When EuPtIn (Pnma) is calculated with r²SCAN (remark: metallic, and in good metals electrons carry most of the heat), the bulk modulus divided by modulus of rigidity is 2.92, the P-wave velocity V_P is 3.27 km s⁻¹, the shear-wave speed c_s is 1.59 km s⁻¹, the average sound velocity is 1.78 km s⁻¹, the characteristic Debye temperature Θ is 186 K and the glass limit of κ_lat is 0.44 W/(m·K).

When ScFeRu4Ga2 (P4/mmm) is calculated with r²SCAN, the atomic volume is 13.9 Å3/atom.

We ran r2SCAN+U+rVV10 on Rb2AgFeCl6 (Fm-3m) and found that its E above hull is 0.0 meV/atom and its theoretical density is 3.56 g cm⁻³.

We ran r2SCAN+U on KSr2NpBr8 (P2/m) and found that its atomic volume is 38.6 Å3/atom.

When Ti6AgBi (Amm2) is calculated with r²SCAN, the avg. Bader charge (Ti) is 0.57 e, the avg. Bader charge (Ag) is -1.81 e and the avg. Bader charge (Bi) is -1.62 e.

We ran r²SCAN on BaPt2B (Ima2) and found that its avg. Bader charge (Ba) is 1.36 e, its avg. Bader charge (Pt) is -0.84 e and its avg. Bader charge (B) is 0.32 e.

We ran r²SCAN on SrPtGeO6 (P-31c) and found that its shear modulus is 47.9 GPa, its E-modulus is 125 GPa, its ν is 0.31, its theoretical density is 6.15 g cm⁻³, its bulk modulus of elasticity is 103 GPa and its A_U is 1.0.

We ran r2SCAN+rVV10 on Cs4La3BiS8 (R-3m) and found that its electron effective mass in the ab plane is 0.65 m_0 and its conduction-band effective mass along c is 0.66 m_0.